Computed values

YAlN₂ (P4/mmm); DFT-PBEsol; volume 11.9 Å³/atom
Nb₃MoCo₁₂ (P4/mmm); DFT-PBE; lattice constant a 7.238 Å; lattice constant c 3.615 Å; density 9.486 g/cm³; mean distance to the nearest neighbour 2.533 Å
ScInN2 (Pmmn); DFT-PBE; bulk modulus 177 GPa
ordered WS₀.₂₅Se₁.₇₅ (Cm), +3% uniaxial deformation along [100], cell otherwise fixed; PBE+D3(BJ); mean distance to the nearest neighbour 2.506 Å; shortest distance from Se to its first shell of neighbours 2.535 Å; longest distance from Se to its first shell of neighbours 2.549 Å